Simulation summary

DFT-HSE06 predicts that N on O's site in amorphous In-Ga-Zn oxide (In:Ga:Zn = 1:2:1) (at an O site originally bonded to Ga at 1.85 Å, Zn at 1.94 Å, In at 2.27 Å) (remark: a learned potential made the glass; not checked against measurements, and a related check on crystals missed; the RPA puts such levels lower in energy; one site in one model) has an E_c − ε(−/+) of 1.07 eV.
LAK on r²SCAN geometries predicts that InGaZnO4 (R3m) with Ti on 25% of the In sites (3.1×10²¹ cm⁻³) (crystal with Ga and Zn in separate layers, periodic array of neutral dopants, at the undoped r2SCAN lattice, no spin-orbit coupling) (remark: not checked against measurements; dopant states pin the Fermi level, so the carrier count is an estimate) has a band velocity relative to the undoped band's (corrected for the array's band folding, conduction band, at the level that 0.5 electrons per dopant would reach) of 0.91, a spectral weight kept by the unfolded band (conduction band, at the level that 0.5 electrons per dopant would reach) of 90 %, a share of the band on Ti (conduction band, at the level that 0.5 electrons per dopant would reach) of 4.5 % and a share of the band on the replaced atom before doping (conduction band, at the level that 0.5 electrons per dopant would reach) of 6.1 %.
rev-vdW-DF2 gives CH3F adsorbed on Si-terminated tetragonal WSi2(112) a change in zero-point energy upon adsorption of 0.02 eV, a total net Bader charge summed over the adsorbate atoms of -0.04 e, a work function change upon adsorption at one adsorbate per 1.24 nm² of -0.20 eV and an ω_max of the adsorbate (harmonic) of 3029 cm^-1.
transition-state theory on r²SCAN+rVV10 predicts that the reaction Y-O + H2O → Y-OH + H-O of one molecule with one Y-O bond in Y2O3 in the amorphous state (at one 2.27 Å bond picked for a low product and as typical, with the attacked Y bonded to 7 O, and the leaving O to 4 Y at angles of 93°, 123° and 133° to the bond) (remark: not checked against measurements; a learned potential made the glass; other bonds change too; the attacked bond doesn't fully break; no tunnelling or back reaction) has a log10 of the pre-exponential factor in s⁻¹ at 25 °C, including the zero-point contribution of 13.7, a log10 of the pre-exponential factor in s⁻¹ at 400 °C, including the zero-point contribution of 13.4 and a log10 of the pre-exponential factor in s⁻¹ at 900 °C, including the zero-point contribution of 13.4.
r²SCAN ΔSCF gives the vacancy–C complex (V(N)–C(N)) in beta-trisilicon tetranitride (charge 0, on the N site with 3 Si at 1.73 Å and the N site with 3 Si at 1.73 to 1.74 Å, atom: Si with 1 C at 1.68 Å and 2 N at 1.70 Å, 1.7 Å from the defect) (remark: such values missed their lab check; the frozen core may make Si's shifts 10 to 20% too large) a Si 2p BE shift vs. pristine crystal of -0.62 eV, an initial-state component of the silicon 2p XPS chemical shift, referenced to the defect-free host of -0.25 eV and a final-state contribution to the Si 2p core-level shift relative to the perfect crystal of -0.37 eV.
rev-vdW-DF2//r²SCAN+rVV10 predicts that the reaction [C6H18NSi2]* + MoO2Cl2 → Cl* + [C6H18NSi2]MoO2Cl* at a full inhibitor layer of hexamethyldisilazane (bound by SiMe3(NHSiMe3) → Si2C6H18N* + ½ H2; 1.7 per nm²) on bare TiN(100) (1.78 nm² cell) (remark: not checked against measurements; in the adsorbed product the ligand only bridges to the surface; its electronic state is in doubt) has a reaction energy to the adsorbed products, relative to the separated reactants of -2.34 eV.
ωB97M-V/SMD//B3LYP-D4 predicts that the first intermediate in the aqueous cleavage of the Ge-N bond of Ge(OH)3-NH2 (a cluster model of the oxidised surface of a nitride of Ge) by H2O2 (keeping its O-O bond) (3 further explicit waters, etchant at 1 mol/L, associative path; at this point: adduct) has a Wiberg bond order (WBO) of the germanium–nitrogen bond to the leaving group of 0.45, an IAO charge on the central Ge atom of 1.71 e and a q_IAO(leaving N) of -0.74 e.
HISS predicts that nitrogen vacancy near the Si3N4/Si(001) interface (distance to interface 2 = 0.2 Å, in a-Si3N4, Si coordination number 3) (remark: one site in one model; a metastable level in HSE06; the same calculation in HSE06 missed its lab check) has a (+3/+2) charge transition level above the Si VBM of 0.13 eV.
transition-state theory on r²SCAN+rVV10 predicts that the reaction Si-H* + Si2H6 → Si-SiH3* + SiH4 (ligand exchange on a hydrogen-ended surface) on Si(100)-(2×1), with one H on each dimer atom (1.18 nm² cell) (remark: not checked against measurements) has a log_10 k(300 °C) for barrier crossing by the adsorbed reactant (k in s⁻¹) of -6.2 and a log_10 k(400 °C) for barrier crossing by the adsorbed reactant (k in s⁻¹) of -3.4.
HSE06 ΔSCF predicts that a P atom (bonded to 3 Ga at 2.39 to 2.40 Å and 1 In at 2.53 Å; 0.7 Å into the In0.5Ga0.5P from the interface) in a stack of coherently strained In0.5Ga0.5P on GaAs(001) (remark: atoms' shifts narrowly missed their lab check; one small model of the interface; the alloy is an ordered stand-in) has an E_B − ⟨E_B⟩ for P 2p (average taken inside the In0.5Ga0.5P) of 0.08 eV.
r²SCAN-D4//ωB97X-D3(BJ) predicts that the gas-phase dissociative electron attachment e⁻ + SnMe2Br → SnMeBr⁻ + CH3 (remark: not checked against measurements) has a thermochemical threshold at 0 K of -0.03 eV.
DFT-r2SCAN predicts that a free-standing 0.76 nm diameter [110] nanowire of Cu [Fm-3m] (10 atoms per repeat) has a N(E_F) of 0.317 states/(eV atom).
ωB97X-D3(BJ) gives gaseous TiF4(PH3)⁺ (doublet, in loosely held pieces, cation of: tetrafluoro(phosphine)titanium) a zero point energy (ZPE) of 0.973 eV.
DFT-r2SCAN predicts that an In atom (bonded to 6 O; 3.07 Å from the defect) at interstitial H (charge -1; as a hydroxyl; nearest metals In at 2.4 Å, In at 2.6 Å, In at 2.7 Å, In at 2.8 Å and Ga at 3.1 Å) in amorphous In-Ga mixed oxide with a molar In-to-Ga ratio of 2:1 (remark: not checked against measurements; a learned potential made the glass; metals trap two of the electrons, and in HSE06 such forms are almost never as stable as charge +1; without the cell's charged background, about 0.2 eV higher per unit of positive charge; with the core hole its sign may differ) has an initial-state contribution to the In 1s binding energy shift from the average over In atoms in the defect-free film of -0.04 eV and an In 1s binding energy shift in the initial-state approximation, relative to the same atom without the defect of -0.06 eV.
r²SCAN+rVV10 gives the removal of one surface atom as ZnF2(g) on fluorinated wurtzite-type ZnO(10-10) (restructured, F-bearing) after a surface HF uptake of 4.5 molecules/nm² (lateral cell area of 1.34 nm²) (remark: not checked against measurements; a rebuilt layer, which a real surface needn't reach; an upper bound) a minimum removal energy over the sites sampled, any ligands coming from the surface of 3.11 eV.
DFT-r2SCAN gives an O atom (bonded to 3 In; 3.78 Å from the defect) at interstitial H (charge +1; as a hydroxyl; nearest metals In at 2.6 Å, In at 2.6 Å, Ga at 2.8 Å, In at 2.8 Å and In at 3.2 Å) in amorphous In-Ga mixed oxide with a molar In-to-Ga ratio of 3:1 (remark: such values missed their lab check; a learned potential made the glass; includes a lasting rearrangement of the glass) a ¹⁷O quadrupole coupling C_Q (eQV_zz/h) of -3.64 MHz and a η_Q of 0.83.
B2GP-PLYP-D3(BJ)//ωB97X-D3(BJ) gives the reaction W(NH2)(g) + e⁻ → W⁻(g) + NH2(g) (remark: not checked against measurements; a ground state's spin is unsure) a thermochemical threshold at 0 K of 2.95 eV.
RPBE//r²SCAN+rVV10 predicts that the ligand transfer F* + SiCl2(CH3)2 → Cl* + SiFCl(CH3)2, which hands Cl to a top Ga atom (originally bonded to 5 F) on five-coordinate site of GaF3(01-12) (lateral cell area of 2.01 nm²) (remark: not checked against measurements) has an adsorption energy before reaction (negative if bound) of 0.13 eV and an energy of the adsorbed products relative to the separated reactants, before desorption of 0.08 eV.
HSE06-D3(BJ)//r²SCAN+rVV10 gives a neutral Sb atom on Ge's site in hydrogen-passivated germanium (111) surface (1.25 nm² slab cell) (remark: r2SCAN+rVV10 missed its lab check) a segregation energy from the eighth atomic layer to the top atomic layer (negative if favourable) of 0.34 eV, a segregation energy from the eighth atomic layer to the second atomic layer (negative if favourable) of 0.14 eV, a segregation energy from the eighth atomic layer to the third atomic layer (negative if favourable) of 0.07 eV, a segregation energy from the eighth atomic layer to the fourth atomic layer (negative if favourable) of 0.04 eV and a segregation energy from the eighth atomic layer to the top atomic layer, with that site's H gone to the gas as ½ H2 (negative if favourable) of -1.31 eV.
scalar-relativistic Hartree-Fock predicts that an isolated system of one neutral technetium atom and one neutral iridium atom (lowest electronic state found, unrestricted calculation) (remark: unlike r2SCAN's) has a 2M_S at R = 1.1 Å of 6 and a 2M_S at R = 1.8 Å of 4.
r²SCAN+rVV10 predicts that ethanol adsorbed on amorphous Al2O3 with 7.2 OH per nm² (1.11 nm² cell) (remark: not checked against measurements; one patch of a glass that a learned potential made; the slab has a lower form) has a molecular adsorption energy (negative if bound) of -1.18 eV.
PBE0-D3(BJ)//ωB97X-D3(BJ) gives the gas-phase ion-pair formation e⁻ + Rh(hfac)(C2H4) → Rh(C2H4)⁺ + hfac⁻ + e⁻ (hfac: hexafluoroacetylacetonato) (remark: not checked against measurements) a thermochemical threshold at 0 K of 6.82 eV.
r²SCAN-D4//PBE0-D3(BJ) gives the gas-phase reaction Cd(NEt2)2 → CdH(NEt2) + EtN=CHMe (remark: not checked against measurements) a heat of reaction at 298 K (ΔH, negative if exothermic) of 57.2 kJ/mol.
scalar-relativistic ωB97M-V predicts that an isolated system of one neutral sodium atom and one neutral barium atom (lowest-energy state found, zero impact parameter, as a function of c.m. collision energy) (remark: not checked against measurements) has a closest-approach distance at 1000 eV of 0.526 angstrom and a closest-approach distance at 3000 eV of 0.3518 angstrom.